Calculations on tetragonal Ta$_2$Li$_2$OSF$_8$ (space group P4/n) with r2SCANh yield a net moment of 0.00 μB per atom.
With r²SCAN, we obtain for monoclinic Sr$_2$La$_2$MgO$_8$ (space group C2/c) a net moment of 0.00 μB per atom.
With HSE06, we obtain for monoclinic Lu$_3$LaTe$_6$ (space group C2/m) a net moment of 0.00 μB per atom.
With r2SCAN+D4, we obtain for hexagonal tungsten sulfoselenide (space group P-6m2) a net moment of 0.00 μB per atom.
Calculations on MgHf2N3 (space group P-3m1) with r²SCAN yield a net moment of 0.00 μB per atom.
Calculations on monoclinic Zr$_4$ZnN$_6$ (space group C2/m) with PBEsol yield a net moment of 0.00 μB per atom.
With r2SCAN+rVV10, we obtain for BeInAlS4 (space group I-4) a net moment of 0.00 μB per atom.
Calculations on MgAlIrS4 (space group Imma) with r²SCAN yield a net moment of 0.00 μB per atom.
With r2SCAN+U, we obtain for tetragonal PdCuO$_2$ (space group I4$_1$22) a net moment of 0.00 μB per atom.
Calculations on orthorhombic Sc$_4$Si$_7$ (space group Pmm2) with PBEsol yield a net moment of 0.00 μB per atom.
With r²SCAN, we obtain for orthorhombic boron monoxide (space group Pnnm) a net moment of 0.00 μB per atom.
With HSE06, we obtain for SiS2 (space group I-4) a net moment of 0.00 μB per atom.
Calculations on monoclinic MnBiPbO$_4$ (space group Pc) with r2SCAN+U yield a net moment of 0.57 μB per atom.
With r²SCAN, we obtain for Ba2CuAu (space group P63/mmc) a net moment of 0.00 μB per atom.
Calculations on Ga5Sb2 (space group R-3m) with rev-vdW-DF2 yield a net moment of 0.00 μB per atom.
With r²SCAN, we obtain for orthorhombic Al$_2$Ca$_3$Sb$_4$ (space group Pnnm) a net moment of 0.00 μB per atom.
Calculations on hexagonal Al$_3$Hf$_2$C$_4$ (space group P6$_3$/mmc) with r²SCAN yield a net moment of 0.00 μB per atom.
Calculations on orthorhombic Be$_2$MgO$_3$ (space group Imm2) with HSEsol yield a net moment of 0.00 μB per atom.
With r²SCAN, we obtain for La2TiNbO3N3 (space group R3) a net moment of 0.00 μB per atom.
With r²SCAN, we obtain for Rb3KBi4O12 (space group P4/mmm) a net moment of 0.00 μB per atom.
With r²SCAN, we obtain for orthorhombic κ-gallium(III) oxide a net moment of 0.00 μB per atom.
With r²SCAN, we obtain for monoclinic MoVCaSrO$_6$ (space group C2/c) a net moment of 0.00 μB per atom.
Calculations on monoclinic ZrY$_5$N$_4$F$_4$ (space group P2/m) with r2SCAN+D4 yield a net moment of 0.00 μB per atom.
With r2SCAN+rVV10, we obtain for tetragonal Al$_2$GaAs$_3$ (space group I-4m2) a net moment of 0.00 μB per atom.